Computed values

r²SCAN+SOC predicts that tetragonal intermetallic Mg2Ag2In (P4/mbm, No. 127) has a volume of 19.7 Å³ per atom.
SG4 gives monoclinic intermetallic Mn3Co2 (C2/m, No. 12) a density of states within about 0.2 eV of the Fermi level of 1.455 states/eV per atom.